Simulation summary

With r²SCAN+rVV10, we obtain for the band of the bend of OH bonded to Si and Zn (one mode per cell) at the reacting site before the step Zn-O-H* + HfCl4 → Zn-O-HfCl3* + HCl (earlier: ZnMe2 binds at O-H and loses Me as CH4, then H2O replaces the grafted group's Me with OH, releasing CH4) on (101) surface of α-cristobalite SiO$_{2}$ with 4.9 Q³ silanols/nm² (cell covering 1.6 square nanometres) (remark: not checked against measurements) a surface-normal component of the infrared intensity per cell of 38 km/mol.